r2SCAN predicts that an In atom (bonded to 5 O; 2.64 Å from the defect) at an O vacancy holding two H (charge +2; as one H on metal and a hydroxyl; the missing O was bonded to 3 In; nearest metals In at 2.1 Å, In at 2.1 Å, In at 2.2 Å, In at 3.0 Å and In at 3.5 Å) in amorphous In-Ga-Zn oxide (In:Ga:Zn = 4:1:1) (remark: such values missed their lab check, which had only other elements; a learned potential made the glass; the structure isn't a minimum in HSE06) has a quadrupole coupling C_Q of ¹¹⁵In of 241 MHz and a field-gradient asymmetry η of 0.89. RPBE ΔSCF on r2SCAN+rVV10 geometries gives an F atom (in F4W; bonded to W; one of 4 alike) of the adsorbed product of the step WF5* → WF4* + F* (earlier: WF6 dissociates at its bond to F) on pristine rhodium (111) substrate (coverage 1.01 per nm²) (remark: not checked against measurements; the product may have lower forms) a core-level F 1s binding-energy shift (relative to F bonded to W in gaseous WF6, after adding the adsorbate-free surface's work function) of -3.62 eV. binary-encounter-Bethe (BEB) theory on Hartree-Fock orbitals with an ωB97M-V threshold predicts that gaseous Zn(SMe) (name: (methanethiolato)zinc) (remark: this method missed its lab check) has a peak total electron-impact ionization cross section of 10.1 Å². HSE06-D3(BJ)//r2SCAN+rVV10 with a ωB97M-V cluster correction gives the etch step (*O)SiF3 + HCl(g) → *OH + SiClF3(g) (HCl breaking the last Si-O back bond; once the site has reacted with 2 HF) on α-cristobalite SiO2(101) surface with 4.9 NH2 groups per nm² (1.63 nm² cell) (remark: not checked against measurements; the surface is metastable, as it has a lower form) a reaction energy (from the separated reactants to the separated products) of 0.76 eV and a reaction energy (from the separated reactants to the adsorbed products, before desorption) of 0.28 eV. r2SCAN predicts that W interstitial in a-HfO2 (charge +2, mean over cells' lowest sites) (remark: a learned potential made the glass) has a Bader charge of W of 1.62 e and a net spin moment of 1 μB. RPBE//r2SCAN+rVV10 gives the etch step (*Ge)3GeBr + HCl(g) → (*Ge)2GeBrCl + *GeH (HCl breaking the Ge-Ge back bond) on Ge(111) capped by a monolayer of Br, one on each topmost Ge (1.25 nm² cell) (remark: r2SCAN+rVV10 missed its lab check on barriers) an activation barrier (from the adsorbed state) of 3.90 eV, a transition-state energy (relative to the separated reactants) of 3.94 eV, a reverse barrier of 1.35 eV and an overall barrier (largest rise from any state to a later one) of 3.94 eV. HSE06 predicts that a complex of substitutional Bi and substitutional C in silicon-I (net spin 1 μB at charge 0 and 0 μB at charge -1) has a mass-weighted displacement ΔQ between the charge states (0/-1) of 1.34 amu^½ Å and a largest displacement of an atom between the charge states (0/-1) of 0.24 Å. r2SCAN molecular dynamics gives the recoil ejection of Cl from the surface of α-Al2O3(0001) slab with O exchanged for 2 Cl at a density of 2.9 per nm², starting from the clean surface (kick along the outward normal to the Cl atom, which has 2 Cl-Al bonds to the surface and lies 0.24 Å below the highest atom, 1.37 nm² cell at 0 K, one trajectory after a recoil of 7.816 eV) (remark: the fragment may still share charge with the slab where its flight was stopped) a gain in potential energy (at 82.37 fs) of 5.73 eV. r2SCAN-D4//ωB97X-D3(BJ) predicts that gaseous ZnBr2 (name: zinc dibromide) (remark: not checked against measurements; this method's vertical and adiabatic electronic energies are in an impossible order, so at least one is poor) has an adiabatic ionization energy of 10.38 eV. ωB97M-V/SMD//B3LYP-D4 with no outer waters predicts that aqueous [V(NO3)(H2O)5]²⁺ (capped trigonal prismatic, triplet, ligand bound by 2 O; ligand, in any protonation state: nitrate) has a HOMO energy of -10.959 eV, a LUMO energy (may be a diffuse state) of -0.616 eV, a continuum solvation energy of -992.4 kJ/mol and a dipole moment (about the center of mass) of 19.82 D. r2SCAN predicts that a complex of a La-on-Zr substitution and a vacant O site in HfZrO4 (HZO) (Pc) (an ordered alloy, in its lowest form at each charge) (remark: not checked against measurements) has a relaxation volume (charge -1, Fermi level at the valence band top) of 9.2 Å³, a relaxation volume (charge -1, Fermi level at the conduction band bottom) of 7.1 Å³, a slope of the formation energy with tensile biaxial strain in the (001) plane (charge -1, Fermi level at the valence band top) of -156 meV/% and a slope of the formation energy with tensile strain under uniaxial stress along [100] (charge -1, Fermi level at the valence band top) of -17 meV/%. rev-vdW-DF2 predicts that an ordered monolayer of the carboxylic acid C8H8O2 (R-COOH → RCOO* + H*, R = benzyl, H* on a surface anion) on bare w-ZnO(10-10) (3.98 molecules per nm², 2 per cell) (remark: not checked against measurements) has a reaction energy per molecule (from the uncoated surface and the gas, negative if favourable) of -2.47 eV and a reaction energy per area (from the uncoated surface and the gas, negative if favourable) of -9.8 eV/nm². HISS + transition-state theory with r2SCAN prefactors predicts that interstitial hydrogen in amorphous indium gallium zinc oxide (In:Ga:Zn = 2:2:1) (168-atom sample no. 6) (remark: a learned potential made the glass; the activation energy is too high, to judge by measurements; corrected for the glass's own relaxation) has a log10 of the defect's diffusivity in cm²/s (charge +1, at 100 °C) of -17.4, a log10 of the defect's diffusivity in cm²/s (charge +1, at 200 °C) of -14.0, a log10 of the defect's diffusivity in cm²/s (charge +1, at 300 °C) of -11.8 and a log10 of the defect's diffusivity in cm²/s (charge +1, at 400 °C) of -10.2. r2SCAN gives Ru on Cd's site in zinc-blende CdTe (F-43m) (net spin 0 μB at charge +2 and 1 μB at charge +1) (remark: such energies were too low in their lab check) a vertical emission energy if radiative (electron capture at charge +2) of 0.80 eV and a vertical photoionization energy (hole release from charge +2) of 0.38 eV. ωB97X-D3(BJ) predicts that the transition state of the gas-phase ligand exchange SiH(CH3)2(N(CH3)2) + BH3 → SiH2(CH3)(N(CH3)2) + BH2CH3 (singlet path) has a B-C distance (forming bond) of 1.92 Å and a B-C Mayer bond order (forming bond) of 0.46. harmonic transition-state theory on optB88-vdW//rev-vdW-DF2 gives the elementary step SiHN(CH3)2* → SiN(CH3)2* + H* at the Si/Ti-terminated (0001) surface of Ti5Si3 (remark: the same calculation in rev-vdW-DF2 missed its lab check on barriers; the program warned about an electronic state; the barrier may be too low, as DFT didn't follow the whole path) a log10 of the forward rate constant in s⁻¹ (200 °C) of 5.9, a log10 of the forward rate constant in s⁻¹ (300 °C) of 7.3, a log10 of the forward rate constant in s⁻¹ (400 °C) of 8.2 and a log10 of the backward rate constant in s⁻¹ (300 °C, per site at unit coverages) of 1.5. rev-vdW-DF2 predicts that CH3CH2I on F-precovered Mo(110) (10.7 F/nm²) (1.12 nm² cell) (remark: the layer has a lower arrangement that the search missed) has a shortest bond from adsorbate I to surface Mo of 2.90 Å, a longest C-H bond length within the adsorbate of 1.10 Å, a C-C bond length within the adsorbate of 1.50 Å and a C-I bond length within the adsorbate of 2.28 Å. ωB97M-V/SMD//B3LYP-D4 predicts that the first transition state in the aqueous cleavage of the Si-Si bond of SiF2-Si on an edge of a ten-atom cage cut from silicon and capped with H, as on a (100) face (a cluster model of silicon) by F⁻ with NH4⁺ (3 further explicit waters, etchant at 1 mol/L, its parts already together, associative path; at this point: Si-F forms) has a Si-Si Wiberg bond order (bond to the leaving group) of 0.93, an intrinsic atomic orbital charge on the central Si of 1.19 e, an intrinsic atomic orbital charge on the leaving Si of -0.01 e and a Si-F Wiberg bond order (forming bond) of 0.16. HSE06 on r2SCAN+rVV10 geometries gives polar orthorhombic (Pca21) HfO2 with La on 6.25% of the cation sites and compensating vacancies on 1.56% of the O sites ((001) film at 0% biaxial strain, one quasi-random Hf30La2O63 cell, lowest unconstrained path found for polarization reversal in 32 formula units) a calculated band gap (at the transition state) of 4.81 eV. TASK on r2SCAN geometries predicts that InGaZnO4 (space group R3m) doped with 1.4×10²¹ cm⁻³ Te on 11.1% of the Ga sites (crystal with Ga and Zn in separate layers, periodic array of neutral dopants, at the undoped r2SCAN lattice, site symmetry m, no spin-orbit coupling) (remark: not checked against measurements; another form is close in energy, and other methods may prefer it) has a magnetic moment per dopant of 1 μB, a magnetic moment on Te of 0.53 μB and a magnetic moment on Te's neighbors of 0.25 μB. rev-vdW-DF2 gives the reaction Hf(NH2)CpCl3* → HfCpCl3* + NH2* on Hf/N-terminated HfN(100) (remark: this method missed its lab check) an activation barrier from the adsorbed reactant of 1.00 eV. rev-vdW-DF2 gives the reaction Al(N(CH3)2)(hfac)* → Al(N(CH3)2)* + hfac* on Al/Cu-terminated θ-CuAl2(101) (hfac: hexafluoroacetylacetonate) (remark: this method puts whole depositions too far uphill; the surface itself rearranges) a reaction energy (each species adsorbed separately) of 1.05 eV. harmonic transition-state theory on RPBE//rev-vdW-DF2 gives the reaction AlH(CH3)2* → Al(CH3)2* + H* on Al-terminated RuAl(100) precovered with 11.2 CO per nm² (1.07 nm² cell) (remark: an adsorbed state may be short-lived; the surface itself rearranges; the layer rearranges into a higher form than its reference, and a lower one may exist; the reactant is unbound in this method, so this means little) a log10 of the forward rate constant in s⁻¹ (200 °C) of -27.1, a log10 of the forward rate constant in s⁻¹ (300 °C) of -20.6 and a log10 of the forward rate constant in s⁻¹ (400 °C) of -16.1. r2SCAN predicts that a Ga atom (bonded to 4 O; 2.37 Å from the defect) at interstitial H (charge -1; as a hydroxyl; nearest metals Ga at 2.4 Å, In at 2.6 Å, Ga at 2.7 Å, Ga at 2.9 Å and Ga at 2.9 Å) in In-Ga-O in the amorphous phase (In:Ga at. ratio 1:5) (remark: such values missed their lab check; a learned potential made the glass; metals trap two of the electrons, and in HSE06 such forms are almost never as stable as charge +1) has a quadrupole coupling C_Q of ⁷¹Ga of 14.2 MHz and a field-gradient asymmetry η of 0.61.